DFT (LDA) run on HfZrO4 in P21/m, (010) surface, 5.4 Å thick (remark: doubtful: the cell's symmetry or starting geometry may have kept it from a lower structure) finished: ionization energy = 5.57 eV